CCHCHCCHCC(ads) → CHCHC(ads) + CCHCC(ads) on Ru(10-15)
functional: rev-vdW-DF2
C-C distance in the transition state (breaking bond): 2.02 Å
magnitude of the transition state's imaginary frequency (rigid slab): 480 cm-1
net Bader charge on the adsorbate in the transition state: -1.71 e
zero-point correction to the forward barrier: -0.08 eV

ring-opening reaction of cyclo[C(CHC)CCHCHCH]* to adsorbed CCHCHCHCCHC over Rh(211)
functional: rev-vdW-DF2
C-C distance in the transition state (breaking bond): 1.94 Å
magnitude of the transition state's imaginary frequency (rigid slab): 465 cm-1
net Bader charge on the adsorbate in the transition state: -0.83 e
zero-point correction to the forward barrier: -0.09 eV